Simulation summary

GaAlSb2 (P-4m2), Rh on Al's site, an ordered alloy by DD-RSH-CAM → nearest-neighbour Rh–Sb distance, charge state +1 2.54 Å, Δr(Rh) from the lattice site, q = +1 0.01 Å, nearest-neighbour Rh–Sb distance, charge state 0 2.53 Å, Δr(Rh) from the lattice site, q = 0 0.28 Å, nearest-neighbour Rh–Sb distance, charge state -1 2.59 Å, Δr(Rh) from the lattice site, q = -1 0.04 Å
zinc-blende InSb (F-43m), Rh on In's site by HSE06 → nearest-neighbour Rh–Sb distance, charge state 0 2.54 Å, Δr(Rh) from the lattice site, q = 0 0.19 Å